formula	space group	functional	ρ [g cm⁻³]	decomposition energy ΔE$_{d}$ (compound minus competing phases) [meV per atom]
Ba$_{16}$Hf$_{7}$MoO$_{32}$	P4/mmm, tetragonal	PBE0	7.26	0